DFT results

We ran r2SCAN meta-GGA on φ-AgIn2 [I4/mcm] (remark: doubtful: the k-mesh, or the interpolation on it, may be too coarse) and found that its a-axis lattice constant is 6.854 Å and its c lattice constant is 5.733 Å. Experiment gives it a = 6.883, c = 5.615 Å (CuAl2 type).
When MgRh6Pt [C2/m] (at 7.5 GPa) is calculated with r2SCAN meta-GGA, the a-axis lattice constant is 8.467 Å, the b-axis lattice constant is 3.817 Å, the c lattice constant is 7.634 Å, the D_calc is 12.64 g/cm³, the avg. NN distance r_NN is 2.662 Å and the smallest first-neighbour distance of rhodium is 2.647 Å.